Sn2Ge2SeS2Te [Pm], +1.6% uniaxial strain along [001] | rev-vdW-DF2 | distance from tellurium to the furthest atom in its first coordination sphere: 2.925 Å | average Poisson strain: -0.273 %